First-principles data

Crystal	Case	Method	Remark	Result
interstitial F in amorphous InGaZnO4 (cooling rate of 270 × 10¹² K/s)	at a site where it rests at charge -1 as a fluoride ion, with F bonded to Ga at 1.98 Å, In at 2.18 Å, Fermi level at the conduction band minimum, against ½F2	HSE06 (relaxed in HSE06)	a learned potential made the glass; not checked against measurements; one site in one model	formation energy at charge -1 -3.34 eV
CCCC(C)O adsorbed on θ-CuAl2(001) with Al termination	-	rev-vdW-DF2	this method missed its lab check; the surface itself rearranges	ΔE_f (vs. CH4(g), H2O(g), H2(g)) 7.96 eV